O4VW(010) surface (Pbcn), 11.0 Å slab by WC (remark: not the ground state; doubtful: it includes the strain energy of another functional's geometry) → specific surface energy 1.92 J/m^2
YMn2Si2 (I4/mmm), (100) surface, 7.7 Å film by HSE12 (remark: doubtful: it includes the strain energy of another functional's geometry) → specific surface energy 1.69 J/m^2
Au4Ga2Y3(110) surface (C2/m), 8.2 Å slab by DFT-r2SCAN → specific surface energy 1.40 J/m^2
Zr2TiCu (P4/mmm), (110) surface, 4.3 Å film by MS-PBEl (remark: doubtful: it includes the strain energy of another functional's geometry) → specific surface energy 1.55 J/m^2
CeClTe(001) surface (P4/nmm), 8.1 Å slab by HISS (remark: doubtful: it includes the strain energy of another functional's geometry) → specific surface energy 0.33 J/m^2
Co2Ge4La3(010) surface (C2/m), 4.2 Å slab by DFT-r2SCAN (remark: doubtful: it includes the strain energy of another functional's geometry) → specific surface energy 1.14 J/m^2
Ag8AuPt2(100) surface (C2/m), 21.0 Å slab by DFT-HSE06 (remark: doubtful: it includes the strain energy of another functional's geometry) → specific surface energy 1.42 J/m^2
AlCu2InTe4(100) surface (I-42m), 15.2 Å slab by WC (remark: doubtful: it includes the strain energy of another functional's geometry) → specific surface energy 0.60 J/m^2
FeInRh2(110) surface (Fm-3m), 8.7 Å slab by MACE-MPA-0 (machine-learned potential) → specific surface energy 1.40 J/m^2
Co2O7P2(010) surface (P21/c), 14.5 Å slab by DFT-r2SCAN (remark: not the ground state) → specific surface energy 0.69 J/m^2
Mg2MnGaN4 (Pmn21), (010) surface, 11.4 Å film by SCAN (remark: doubtful: it includes the strain energy of another functional's geometry) → specific surface energy 1.42 J/m^2
Au4In2Sb (R-3m), (10-11) surface, 15.6 Å film by WC (remark: doubtful: it includes the strain energy of another functional's geometry) → specific surface energy 0.45 J/m^2